Computed values

r²SCAN run on tetragonal Ge6Si3C (space group I-4m2, no. 119), B replacing C (B_C), substitution level 1/5 finished: average DOS within approximately ±0.4 eV of the Fermi level = 0.098 states/eV per atom
HSE06 run on tetragonal MgWRh6 (space group P4/mmm, no. 123), Ca replacing Mg (Ca_Mg), substitution level 1/4 finished: average DOS within approximately ±0.4 eV of the Fermi level = 0.537 states/eV per atom
BLYP run on CaSiN2 (space group Pna21), Ge substituting for N (site 2 of 2), 1 in 16 (remark: doubtful: it includes the strain energy of another functional's geometry) finished: substitution energy E_sub = 5.29 eV
BEEF-vdW run on MgYPt4Al2 (space group R-3m), (11-20) surface, 10.7 Å film finished: average DOS within approximately ±0.2 eV of the Fermi level = 0.437 states/eV per atom
HSE06 run on ZrSc7Pt4Zn2 (space group Cm), middle pair finished: average DOS within approximately ±0.4 eV of the Fermi level = 0.497 states/eV per atom
PBEsol run on T2-Ta5B2Si, neutral interstitial B (B_i), simulation box of 32 atoms finished: average DOS within approximately ±0.4 eV of the Fermi level = 0.309 states/eV per atom
r²SCAN run on Ga4Fe4N (space group I4/mmm) (remark: doubtful: it includes the strain energy of another functional's geometry) finished: heat of formation = 0.33 eV atom⁻¹
HSE06 run on tetragonal VAgGa (space group P4/nmm, no. 129) finished: average DOS within approximately ±0.4 eV of the Fermi level = 0.309 states/eV per atom
r²SCAN run on tetragonal Mg4GaPb (space group P4/mmm, no. 123) finished: cell parameter a = 4.663 Å, c-axis length = 6.725 Å, crystal density = 4.249 g/cm3, average nearest-neighbor distance = 2.831 Å, mean nearest-neighbour (NN) distance of lead for a coordination number of 8 = 2.943 Å
evGW0@r2SCAN run on monoclinic Ga4Al3In3P4Sb6 (space group Cm, no. 8) finished: calculated energy gap = 0.80 eV
MS-B86bl run on tetragonal Ti4In2C (space group I4_1/amd, no. 141), (001)-oriented surface, 6.4 Å thick film finished: WF = 3.75 eV
HSE06 run on RuAl2 (space group I4/mmm), Si substituting for Ru, 1 in 9 finished: substitution energy E_sub = 5.01 eV
N12 run on tetragonal HfNiGe2 (space group P4/nmm, no. 129), neutral interstitial Ge (Ge_i), 32-atom supercell, referenced to the pure elements (remark: doubtful: it includes the strain energy of another functional's geometry) finished: defect formation energy = 2.10 eV
PBEsol run on tetragonal Ru2PtGa4 (space group I4/mmm, no. 139), Ir replacing Pt (Ir_Pt), substitution level 1/4 finished: substitution energy E_sub = 0.09 eV
rMS-RPBEl run on TaWS2Se2, sheet (remark: doubtful) finished: WF = 5.62 eV
r²SCAN run on triclinic Mg2Hg3Zn2SbTe6 (space group P1, no. 1), widely separated impurity pair (remark: doubtful: the cells may differ in a second way, such as a distortion that only some of them made, so their differences needn't come from the stated change) finished: E_int of the pair (< 0 for attraction) = 0.353 eV